Calculated properties

Sr4Ca4Ti3Ge5O24 (space group I41/a) was studied in r2SCAN, where its calculated density equals 4.45 g/cm^3, its energy relative to competing phases equals 26 meV atom⁻¹ and its cohesive energy per atom equals 5.76 eV atom⁻¹.